Computed values

According to rev-vdW-DF2//r2SCAN+rVV10, (dimethylamino)dimethyl(octyl)silane adsorbed on a-SiO2 (4.1 OH/nm²) (simulation cell cross-section 2.90 nm²) (remark: not checked against measurements; crowded by its periodic images; one patch of a glass that a learned potential made; the slab has a lower form) has a molecular ΔE_ads (negative for binding) of -1.29 eV.